Computed values

When hexagonal Pd2Ge (biaxially strained by +1% in the (0001) plane) is calculated with SevenNet-l3i5 (machine-learned potential) (remark: without LO-TO splitting), the highest Γ-point phonon frequency is 206 1/cm.
We ran DFT-PBEsol on ordered ZnSe0.8Te0.2 [I-4m2] (under biaxial strain of +2% in the (100) plane, other dimensions fixed) (remark: without LO-TO splitting) and found that its highest Γ-point phonon frequency is 223 1/cm.
When InGa5As6 [Pmm2] is calculated with DFT (r2SCAN) (remark: without LO-TO splitting), the highest Γ-point phonon frequency is 270 1/cm.
We ran DFT (r2SCAN) on In5P2As3 [Imm2] (remark: without LO-TO splitting) and found that its highest Γ-point phonon frequency is 324 1/cm.